DFT (LDA) run on tetragonal magnesium boronitride in P4/mmm, Si on the B site, sublattice concentration 1/8 finished: calculated largest energy gap near the Fermi level = 0.512 eV, calculated energy separation between the highest filled and lowest empty states = 0.000 eV